Computed values

a free-standing (010) film of 5 cation layers cut from monoclinic (P21/c) HfO2, bare; r²SCAN+rVV10 (remark: not checked against measurements); surface stress σs parallel to the 5.09 Å side of the cell (+ tensile, − compressive) 0.38 N/m; surface stress perpendicular to the 5.09 Å cell edge (tensile positive) 5.28 N/m; magnitude of the surface shear stress along the 5.09 Å cell edge 0.26 N/m